We ran PBEsol on a Ta(Sn) center in stannite CdCu2Se4Sn (substitution level 1/4) and found that its substitution energy is 0.36 eV. We ran HSE06 on a Pb(V) center (site 1 of 2) in CrGaO6V2 (R3) (substitution level 1/8) (remark: doubtful: it includes the strain energy of another functional's geometry) and found that its substitution energy is 6.81 eV. When Nb substituting for Bi (next to 3 S) in Bi3Te2S (P-3m1) (1 in 18) is calculated with BEEF-vdW (remark: doubtful: it includes the strain energy of another functional's geometry), the substitution energy is 0.05 eV. We ran PBEsol on Ba substituting for La in LaNi2O4 (C2/c) (1 in 4) (remark: doubtful: the cell isn't fully relaxed) and found that its substitution energy is 2.90 eV. We ran HSE06 on Ge substituting for Sn in Ca6Sn2NF (I4/mmm) (1 in 6) and found that its substitution energy is 0.54 eV. When Mo substituting for Mn in MgMnPt2 (P4/mmm) (1 in 8) is calculated with BLYP (remark: not the ground state; doubtful: it includes the strain energy of another functional's geometry), the substitution energy is 1.81 eV. When Te substituting for B in Cr2B (I4/mcm) (1 in 8) is calculated with SevenNet-0 (machine-learned potential), the substitution energy is 5.05 eV. When a Pb(In) center in AgInSe2 (R-3m) (substitution level 1/7) is calculated with r²SCAN, the substitution energy is 0.38 eV. We ran HSE06 on an Os(Ir) center in IrMoO6 (P4/mnc) (substitution level 1/4) (remark: doubtful: the cell isn't fully relaxed) and found that its substitution energy is -3.29 eV. When a Ga(Al) center in AgAlSe4Zn2 (I-42m) (substitution level 1/5) is calculated with PET-OMat-S (machine-learned potential), the substitution energy is 0.69 eV. When a Hg(Cd) center (site 1 of 2) in ordered Mg0.5Cd0.5Te (P1) (substitution level 1/8) is calculated with MACE-MPA-0 (machine-learned potential), the substitution energy is 0.61 eV. When As substituting for S (site 3 of 6) in Ge3Bi2S6 (Cm) (1 in 18) is calculated with r2SCAN+rVV10, the substitution energy is 0.42 eV. We ran r2SCAN+D3(BJ)-ATM on an As(Si) center in IrSiSr (P213) (substitution level 1/8) and found that its substitution energy is -0.44 eV. When a Mg(Co) center in CoSiTi (P-62m) (substitution level 1/9) is calculated with PET-OMat-S (machine-learned potential), the substitution energy is 1.67 eV. When a Se(O) center (next to 4 Ta) in Mg3O11Ta6 (P-3m1) (substitution level 1/22) is calculated with SevenNet-l3i5 (machine-learned potential), the substitution energy is 5.49 eV. We ran PBEsol on a W(Hg) center in cinnabar (HgS) (P3221) (substitution level 1/12) (remark: doubtful: it includes the strain energy of another functional's geometry) and found that its substitution energy is 1.50 eV. We ran optB88-vdW on a Nb(Si) center in thortveitite-type O7Sc2Si2 (substitution level 1/8) (remark: doubtful: it includes the strain energy of another functional's geometry) and found that its substitution energy is 2.33 eV. We ran PET-OMat-S (machine-learned potential) on W substituting for Cr in VCr4Al (F-43m) (1 in 16) and found that its substitution energy is 0.88 eV. We ran PBEsol on Na substituting for Pb (site 1 of 3) in Pb6Se5Te (P-3m1) (1 in 18) and found that its substitution energy is -0.57 eV. We ran r²SCAN on an Y(Mg) center in antifluorite GeMg2 (substitution level 1/32) and found that its substitution energy is -0.16 eV. We ran PBEsol on a Hf(Zr) center in AgSe4Zr2 (I41/amd) (substitution level 1/8) and found that its substitution energy is 0.17 eV. We ran vdW-DF2 on a Pd(Pt) center (next to 2 Co, 4 Fe, 2 Ni and 4 Pt) in Co2Fe4Ni5Pt5 (Amm2) (substitution level 1/10) (remark: doubtful: it includes the strain energy of another functional's geometry) and found that its substitution energy is 0.18 eV. We ran r²SCAN on a Cu(Sn) center in Sb2SnZn (I-42d) (substitution level 1/8) and found that its substitution energy is 1.26 eV. When a Br(S) center (site 2 of 2) in ordered CdS0.75Se0.25 (C2/m) (substitution level 1/12) is calculated with r2SCAN+rVV10, the substitution energy is -0.21 eV.